Calculated properties

orthorhombic YAlS3 (#40)
functional: hybrid DFT (HSE06)
calculated least direct gap: 3.28 eV

trigonal Ba6N3Br2Cl (#164)
functional: hybrid DFT (HSE06)
calculated least direct gap: 1.91 eV

rhombohedral Ca7Hf(BO3)6 (#148)
functional: hybrid DFT (HSE06)
calculated least direct gap: 6.40 eV

stannite-type Cu2ZnSiTe4
functional: hybrid DFT (HSE06)
calculated least direct gap: 1.11 eV
experiment: band gap 1.47 eV (stannite, 300 K, direct)

tetragonal MgBeSi2P4 (#82)
functional: hybrid DFT (HSE06)
calculated least direct gap: 1.97 eV

trigonal Ba5Cr5O14 (#164)
functional: r²SCAN+U
calculated least direct gap: 0.21 eV
calculated band gap with spin-orbit coupling: 0.21 eV

Rb3BP2 (C2/c)
functional: hybrid DFT (HSE06)
calculated least direct gap: 2.57 eV

triclinic Y4NiMn3O12 (#2)
functional: hybrid DFT (HSE06)
calculated least direct gap: 1.64 eV